First-principles data

PbSi3Ge4 (Pm) was studied in PET-OMat-S (machine-learned potential) (remark: without LO-TO splitting), where its highest-frequency Γ mode without LO–TO splitting equals 431 1/cm.
Within HISS, Cd4SSe3 (R3m) (-1% biaxial strain in the (0001) plane) is found to have a computed band gap E_g of 1.94 eV.
Be2Hg2ZnS5 (I-4m2) (-2.4% uniaxial deformation along [110]) was studied in DFT (r2SCAN), where its volume per atom equals 19.4 A^3/atom.
Within GFN1-xTB (tight binding), Al5P2SbAs2 (C2) is found to have a volume per atom of 22.0 A^3/atom.
Pd3In (Pm-3m) (+1% uniaxial deformation along [001]) was studied in DFT-LDA, where its volume per atom equals 15.2 A^3/atom.
CaHgF4 (P4/mmm) was studied in RPA@r2SCAN, where its CaF2–HgF2 mixing energy (Fm-3m endmembers as reference) equals 6.701 meV per atom.
CdHgZn2Te4 (Cm) was studied in hybrid DFT (HSE06), where its volume per atom equals 32.0 A^3/atom.
Pt (Fm-3m) (+3% uniaxial strain along [111]) was studied in DFT (r2SCAN), where its phonon-limited in-plane resistivity ρ_ab at 300 K equals 10.71 uOhm cm and its mean free path of electrons at 300 K equals 4.593 nm. In the lab, unstrained Pt (Fm-3m) shows a resistivity of 9.8 μΩ cm (293 K, conductivity).
Sc3AuGa2 (P4/mmm) was studied in DFT (PBEsol), where its E_form equals -0.70 eV per atom.
RuCu8 (I4/mmm) was studied in DFT (PBEsol), where its volume per atom equals 11.6 A^3/atom.
Sc4Hf2AlInC2 (I4/mmm) was studied in PET-OMat-S (machine-learned potential), where its volume per atom equals 18.3 A^3/atom.
half-Heusler TiIrSb (F-43m) was studied in DFT (PBEsol), where its Voigt–Reuss–Hill shear modulus equals 67.90 GPa, its Young's modulus (Voigt–Reuss–Hill average) equals 180.2 GPa, its elastic stiffness constant C11 equals 254.4 GPa, its elastic stiffness constant C12 equals 132.8 GPa, its elastic stiffness constant C44 equals 73.11 GPa and its maximum zone-centre vibrational frequency of the computational cell equals 281.2 1/cm.